Calculated properties

According to BLYP, Hf2OZr (C2) has an electronic density of states near the Fermi level (within about 0.4 eV) of 0.630 states/eV per atom.
According to hybrid DFT (HSE06), a neutral Ni vacancy in ScCo2NiC (P4/mmm) (30-atom cell) has an electronic density of states near the Fermi level (within about 0.4 eV) of 0.327 states/eV per atom.
At the DFT (r2SCAN) level, a neutral La vacancy in LaRhGe2 (Cmcm) (32-atom cell) shows an electronic density of states near the Fermi level (within about 0.4 eV) of 0.516 states/eV per atom.
According to DFT (PBEsol), Te substituting for Sb in Sc2AsSb (R-3m) (1 in 7) has an electronic density of states near the Fermi level (within about 0.4 eV) of 0.236 states/eV per atom.
At the BEEF-vdW level, Cu2InSe2S (Cc) shows an electronic density of states near the Fermi level (within about 0.4 eV) of 0.493 states/eV per atom.
According to DFT (PBEsol), CoGeTa (P-43m) (remark: doubtful: the average over energy may be far from the value at the Fermi level itself, and can even change the other way) has an electronic density of states near the Fermi level (within about 0.4 eV) of 0.595 states/eV per atom.
At the DFT (r2SCAN) level, nickel incorporated on the palladium sublattice (NiPd) in antiperovskite Co3NPd (substituted fraction x = 1/8) shows an electronic density of states near the Fermi level (within about 0.4 eV) of 0.642 states/eV per atom, a degree of spin polarisation around EF of -76.37 %, a net spin magnetic moment per cell of 45.15 Bohr magnetons and a maximum atom-resolved spin moment of 1.788 Bohr magnetons.
According to DFT (r2SCAN), Al8TaTi2W (Pm) has an electronic density of states near the Fermi level (within about 0.4 eV) of 0.483 states/eV per atom.